Computed values

* interstitial C at the Σ5 (310)[001] symmetric tilt grain boundary in bcc Mo, one C atom per 0.31 nm² of boundary, pulled along its normal at 0 K with the lateral lattice held, 52-site bicrystal 5.2 Å across at its narrowest with boundaries 13 Å apart: PBEsol (remark: not checked against measurements; too small to tell from the scatter between runs) change in ideal tensile strength relative to the clean grain boundary 8.7 %
* the reaction AlH3* → AlH2* + H* on Al/Cu-terminated θ-CuAl2(101): harmonic transition-state theory on rev-vdW-DF2 (remark: this method missed its lab check on barriers) log10 k_fwd (s⁻¹) at 200 °C 11.0, log10 k_fwd (s⁻¹) at 300 °C 11.4, log10 k_fwd (s⁻¹) at 400 °C 11.6, log10 of the backward rate constant in site⁻¹ s⁻¹ at 300 °C and unit coverages 9.9, log10 of the reaction probability per gas-surface collision at 300 °C 0.0
* Ir(111), with a quarter layer of O in fcc hollows (2×2), Cl atom (in C2H6ClSi; bonded to Si, and to Ir of the surface) of reacted SiMe2Cl2 (split into C2H6ClSi (on Ir and O) and Cl (on Ir)), coverage 0.98 per nm²: RPBE ΔSCF on r²SCAN+rVV10 geometries (remark: its lab check passed, but had no case like this; other products may be lower) Cl 2p3/2 binding energy (referenced to the Fermi level, calibrated to one measured line) 199.05 eV
* N2 as a molecular interstitial in an amorphous oxide with cation composition In:Ga = 1:1, mean over sites beside voids: r2SCAN (remark: a learned potential made the glass; not checked against measurements; a lower hop is often missed; one hop doesn't show how mobile it is) lowest E_m (single N2 hop, q = 0) 2.06 eV
* GaAl7N8 [Cm], Sr on Ga's site, an ordered alloy: r2SCAN Q_Bader(Sr), q = -1 1.38 e
* CdTe [F-43m], in biaxial tension in (111), equal strains in the plane, free along its normal: r2SCAN (remark: past the first instability in r2SCAN) average biaxial true stress at 16% equibiaxial strain 6.51 GPa, average biaxial true stress at 18% equibiaxial strain 6.66 GPa, average biaxial true stress at 20% equibiaxial strain 6.71 GPa, average biaxial true stress at 22% equibiaxial strain 6.68 GPa, average biaxial true stress at 24% equibiaxial strain 6.58 GPa, average biaxial true stress at 26% equibiaxial strain 6.44 GPa
* atomic Al adsorbed on Al/Rh-terminated RhAl(110) precovered with 5.9 Al(CH3) per nm², 1.01 nm² cell: RPBE//rev-vdW-DF2 (remark: the same calculation in rev-vdW-DF2 missed its lab check on clean surfaces) E_form relative to bulk Al 0.72 eV, E_ads − E_ads(clean surface), positive if weaker 1.09 eV
* clean In0.5Ga0.5As(110), O atom (bonded to H and O, and to Ga of the surface) of intact adsorbed H2O2, coverage 0.69 per nm²: HSE06 ΔSCF on r²SCAN+rVV10 geometries (remark: not checked against measurements; the alloy is an ordered stand-in; at best metastable, as a reacted form is lower; less sure, as electrons probably drifted into a level that the hole pulls down) O 1s core-electron binding energy shift (ΔCEBE) from the O with bonded neighbours H and O in H2O2 vapour -2.02 eV